Simulation summary

Calculations on cubic SnSiO4 (space group F-43m, no. 216) with mBJ (remark: doubtful) yield a m_h* (harmonic average over directions) of 3.323 m_e.